Calculated properties

Task: estimate the PBE result for trigonal MnVP2 (space group P-3m1, No. 164).
Answer: lattice parameter along the a axis 3.191 angstrom, c-axis length 5.906 angstrom, density 5.352 g/cm³ and average nearest-neighbour interatomic distance 2.342 angstrom

Q: What does PBE+D3(BJ) give for HgZnSeTe (space group Pmm2)?
A: The density is 7.721 g/cm³, the average nearest-neighbour interatomic distance is 2.718 angstrom, the lattice parameter along the a axis is 4.399 angstrom, the b lattice parameter is 4.417 angstrom, the c-axis length is 5.230 angstrom and the ⟨dNN⟩ (Hg site, 8-fold coordination) is 2.934 angstrom.

Q: What does PBE give for KLiTa2O6 (space group Pmm2)?
A: The lattice parameter along the a axis is 4.003 angstrom, the b lattice parameter is 8.002 angstrom, the c-axis length is 4.041 angstrom, the density is 6.464 g/cm³, the average nearest-neighbour interatomic distance is 2.033 angstrom and the minimum first-shell coordination distance d_min of Ta is 1.878 angstrom.

Q: What does PET-OMAD-S+D3(BJ) (machine-learned potential) give for tetragonal ZnPb3O4 (space group P4mm, No. 99) (uniaxially strained by +1% along [100])?
A: The atomic volume is 16.8 Å³/atom.